First-principles data

Q: What does PBEsol give for TlGaCl₂F₄ (C2/m, No. 12)?
A: The heat of formation is -1.74 eV per atom.

Task: estimate the r2SCAN result for K₂CdSnBr₆ (R3, No. 146).
Answer: heat of formation -1.46 eV per atom

Task: estimate the BEEF-vdW result for CaLaPt (Cmcm, No. 63).
Answer: heat of formation -0.78 eV per atom

Task: estimate the HSE06 result for Ti₃Ir₂NiAl₃ (P6̄2m, No. 189).
Answer: heat of formation -0.93 eV per atom

Task: estimate the PET-MAD-S 1.6 (machine-learned potential) result for KAg₂AsCl₆ (R3̄, No. 148).
Answer: heat of formation -1.01 eV per atom

Task: estimate the AM05 result for SrInAlTe₂Se₂ (Pnc2, No. 30) (remark: doubtful: it includes the strain energy of another functional's geometry).
Answer: heat of formation -0.92 eV per atom

Q: What does PBEsol give for Cr₂Ru (Fd3̄m, No. 227)?
A: The heat of formation is 0.03 eV per atom.

Task: estimate the HSE06 result for V₃P (Pm3̄n, No. 223).
Answer: heat of formation -0.82 eV per atom

Q: What does r2SCAN give for Y2CoGe (Amm2)?
A: The heat of formation is -0.51 eV per atom.

Task: estimate the SOGGA11 result for ReNbB₂ (Amm2, No. 38).
Answer: heat of formation -0.42 eV per atom

Task: estimate the WC result for CdPtH₆ (R3̄, No. 148).
Answer: heat of formation -0.02 eV per atom

Q: What does r2SCAN give for Nb₂MoRu (P4/mmm, No. 123)?
A: The heat of formation is -0.29 eV per atom.

Q: What does N12 give for Ti₃TaO (Pm3̄m, No. 221)?
A: The heat of formation is -1.06 eV per atom.

Task: estimate the SCAN+rVV10 result for Mg3Cd2ZnS6 (P-4m2) (remark: doubtful: it includes the strain energy of another functional's geometry).
Answer: heat of formation -1.26 eV per atom

Task: estimate the r2SCAN result for Cu₅Al₃ (Cmmm, No. 65).
Answer: heat of formation -0.21 eV per atom

Task: estimate the rev-vdW-DF2 result for Ru2IrAg (Pmmm).
Answer: heat of formation 0.36 eV per atom

Task: estimate the PBEsol result for NaPdPS4 (I4/mcm).
Answer: heat of formation -0.60 eV per atom

Task: estimate the LDA result for LiTaSe₃ (R3c, No. 161) (remark: doubtful: it includes the strain energy of another functional's geometry).
Answer: heat of formation -0.78 eV per atom

Task: estimate the MACE-MPA-0 (machine-learned potential) result for ordered Cd₀.₇₅Hg₀.₂₅Te (R3m, No. 160).
Answer: heat of formation -0.42 eV per atom

Q: What does optPBE-vdW give for Zn2CdGe3As6 (C2)?
A: The heat of formation is -0.09 eV per atom.

Task: estimate the r2SCAN result for Mg2C3 (Pnnm).
Answer: heat of formation -0.01 eV per atom
Measurements on it find a formation enthalpy of 79.5 kJ/mol (298 K).

Q: What does LDA give for Zn₂Ga₂O₅ (R3m, No. 160) (remark: doubtful: it includes the strain energy of another functional's geometry)?
A: The heat of formation is -1.88 eV per atom.

Q: What does HSE06 give for KZnSO₄F (C2/c, No. 15)?
A: The heat of formation is -1.87 eV per atom.

Q: What does PET-OMat-S (machine-learned potential) give for RbZnP (P4/nmm)?
A: The heat of formation is -0.38 eV per atom.